1. baddeleyite (O2Zr), (F_O + N_O) complex, charge +1, spin 1/2, on the O site with 3 Zr at a mean 2.09 Å and the O site with 3 Zr at a mean 2.09 Å, about C1 symmetry, nucleus: Zr with 5 O at 2.04 to 2.23 Å, 1 F at 2.20 Å and 1 N at 2.20 Å, 2.2 Å from the atom with the most spin: r2SCAN on HSE06 geometries (remark: this charge is never the stable one; the isotropic part is numerically unsure by about 3 MHz; the isotropic part lacks core polarization; in a test radical the isotropic part was over 25% off the all-electron value) ⁹¹Zr Fermi contact term A_iso 11.7 MHz
2. ordered Hf0.5Zr0.5O2 (space group Pc, #7), (Ga_Hf + W_Hf) complex, polar orthorhombic phase, Hf and Zr in alternate (001) planes, charge 0, spin 1/2, about C1 symmetry, nucleus: Zr with 7 O at 2.06 to 2.27 Å, 3.39 Å from the atom with the most spin: PBEsol on HSE06 geometries (remark: hardly checked against measurements for such a metal; the isotropic part is numerically unsure by about 3 MHz; the isotropic part lacks core polarization) ⁹¹Zr Fermi contact term A_iso -9.96 MHz